With HSE06, we obtain for KNp2Te6 (space group Immm) (+1% (001) biaxial strain) a calculated band gap of 0.00 eV.
With r²SCAN, we obtain for Sr3NbFe2S9 (space group P-3m1) a volume of 21.4 Å³/atom.
Calculations on Fr2NiF6 (space group Fm-3m) (+1.5% (001) biaxial strain, out-of-plane dimension fixed) with DSH yield a calculated band gap of 8.32 eV.
With N12, we obtain for LiCa2AgCl6 (space group R3) (under 1 GPa) (remark: doubtful) a hole mass (harmonic mean over directions) of 3.558 m_e.
Calculations on Sc6NiPt3Cu6 (space group P-6) (under 3 GPa) with PET-OMAD-S (machine-learned potential) yield a volume of 15.9 Å³/atom.
Calculations on CoPtCu5 (space group R3m) with r²SCAN yield a lattice constant a of 2.591 Å, a lattice constant c of 44.01 Å, a density of 11.13 g/cm³, a mean distance to the nearest neighbour of 2.532 Å, a shortest distance from Co to its first shell of neighbours of 2.541 Å and a longest distance from Co to its first shell of neighbours of 2.591 Å.
With PBEsol, we obtain for thortveitite-type Co2P2O7 a density of states within about 0.4 eV of the Fermi level of 0.544 states/eV per atom, a spin polarisation near the Fermi level of -99.58 % and a largest spin moment on one atom of 2.614 μB.
With r²SCAN, we obtain for Sc5SiS4 (space group I4/m) a density of states within about 0.2 eV of the Fermi level of 0.425 states/eV per atom.